[DFT (PBEsol)] Nb6C2ON3 in No. 8, +2.4% (001) biaxial strain: volume = 12 Å³ per atom